Computed values

According to HSE06 hybrid DFT, interstitial H in amorphous In-Sn-Zn oxide (In:Sn:Zn = 3:1:2) (mean over 4 sites with 2 In around the site) (remark: a learned potential made the glass; probably too shallow; leaves out levels buried in the valence band) has an occupied KS level of H measured from the conduction-band minimum, q = -1 of -1.77 eV. According to HISS, interstitial hydrogen in amorphous indium tantalum oxide (In:Ta = 5:1) (site-averaged) (remark: a learned potential made the glass; leaves out levels buried in the valence band, so may be too shallow) has an occupied KS level of H measured from the conduction-band minimum, q = -1 of -3.08 eV.